DFT results

α-cristobalite SiO2(101) with 4.9 single silanols per nm², etch step (*O)2SiF2 + PF5(g) → (*O)SiF3 + *OPF4 (PF5 breaking the Si-O back bond; once the site has reacted with 1 HF), 1.63 nm² cell | r²SCAN+rVV10 (remark: charges from the smooth valence density) | sum of the Bader charges of the atoms from the gas phase at the TS -0.13 e | total Bader charge Q of the gas-derived atoms in the adsorbed-product structure -0.13 e